{"formula": "CeAu2In", "sg": "Fm-3m", "xc": "DFT (r2SCAN)", "formation energy [eV per atom]": -0.73}
{"formula": "Fe2WAl", "sg": "No. 225", "xc": "DFT (r2SCAN)", "states at the Fermi level per eV per atom of its element (Fe 3d)": 0.41, "states at the Fermi level per eV per atom of its element (W 5d)": 0.36, "states at the Fermi level per eV per atom of its element (Al 3p)": 0.13}
{"formula": "Co3MnSe4", "sg": "No. 215", "xc": "hybrid DFT (HSE06)", "calculated least direct gap [eV]": 1.83}
{"formula": "KBS4O12Cl4", "sg": "No. 9", "xc": "r²SCAN shifted to the HSE06 gap", "refractive index at 589 nm (at 6° from c)": 1.55, "refractive index at 589 nm (along b)": 1.56, "refractive index at 589 nm (nearly perpendicular to the bc plane)": 1.60}